Calculated properties

PET-OMAD-S (machine-learned potential) predicts that TiIrCuAl in F-43m (remark: without LO-TO splitting) has a highest zone-center phonon frequency of 303 cm⁻¹.
PBEsol+D3 gives a lead substitutional on indium in In2Ga2AlAs5 in I-4m2 (1 out of 6) (remark: doubtful: it includes the strain energy of another functional's geometry) a substitution energy of 1.3 eV.
HSEsol+SOC predicts that Ni2AlSi2Ge in P21 has a density of states within about 0.4 eV of the Fermi level of 0.166 states/eV per atom.
vdW-DF2 predicts that the (0001) surface of V4Mo in R-3m (17.4 Å film) has a work function of 3.5 eV.
vdW-DF3-opt1 predicts that a (0 1 0)-oriented surface of SrCF in C2/m (6.1-Å-thick slab) has an electron affinity of 1.4 eV.
HISS gives a (1 0 0)-oriented surface of La3B4 in Immm (4.8-Å-thick slab) a calculated band gap of 0.0 eV.
LDA gives a neutral Sb-on-Al antisite in Ga4AlSb5 in I-4m2 (50-atom cell, from the pure elements) (remark: doubtful: it includes the strain energy of another functional's geometry) a formation energy of 1.6 eV.
HSE06 predicts that the (10-11) surface of Pd2NiGe4 in R-3m (9.9 Å film) has a work function of 4.6 eV.
PBEsol gives a (0001)-oriented surface of Sr3MnN3 in P63/m (5.2-Å-thick slab) a density of states within about 0.2 eV of the Fermi level of 0.565 states/eV per atom, a spin polarisation near the Fermi level of 73.70 % and a largest spin moment on one atom of 0.436 μB.
r2SCAN predicts that an iron substitutional on cobalt in Sc3CoIn in P63/mmc (1 out of 6) has a density of states within about 0.4 eV of the Fermi level of 0.801 states/eV per atom.
LDA predicts that B19 WIr in Pmma (remark: doubtful: it includes the strain energy of another functional's geometry) has a formation energy of -0.3 eV per atom.
LDA predicts that a neutral silver antisite on the yttrium site (next to 5 Ag and 3 Ga) in Y4Ag3Ga in R-3m (32 atoms/cell) has a density of states within about 0.4 eV of the Fermi level of 0.809 states/eV per atom.
r2SCAN predicts that Rb2Hg3Sn2S8 in P-1 has a formation energy of -0.7 eV per atom.
r²SCAN+SOC gives Au8Ag in I4/mmm (remark: doubtful: it includes the strain energy of another functional's geometry) a formation energy of 0.0 eV per atom.
r2SCAN gives In2NAs in Pmc21 a calculated band gap of 0.0 eV.
r²SCAN+D3(BJ) predicts that Bi5SbS3Te6 in Cm has a mean spacing of the layers of 10.23 Å.
PBEsol predicts that a neutral Ir-on-Zr antisite in ZrTaIr6 in P4/mmm (32-atom cell, from the pure elements) has a formation energy of 4.0 eV.
BEEF-vdW gives Sc5Ti3As8 in Cm a density of states within about 0.4 eV of the Fermi level of 0.475 states/eV per atom.
WC gives Zn6S5Te in R3 a calculated widest gap near the Fermi level of 1.580 eV and a calculated gap between filled and empty levels of 1.580 eV.
PBE0 gives a bismuth substitutional on tellurium (site 1 of 2) in CsLaTe2 in R3m (1 out of 14) a net spin moment of the cell of 1 μB and a largest spin moment on one atom of 0.491 μB.
r²SCAN+rVV10 gives an iron substitutional on germanium in germanium disulphide (GeS2) in I-42d (1 out of 16) a substitution energy of 1.1 eV.
N12-SX gives CuBiSF2 in Cmcm a calculated band gap of 3.1 eV.
r2SCAN gives a film with its surfaces parallel to the (110) planes of VCoAs (around 8 Å in thickness, indices relative to the ordered structure's axes, outermost Co exchanged for Ru) a calculated band gap of 0.0 eV.
HSE06 gives a neutral Al vacancy (site 3 of 3) in ScCo4Al3 in P4/mmm (32-atom cell) a density of states within about 0.4 eV of the Fermi level of 0.173 states/eV per atom.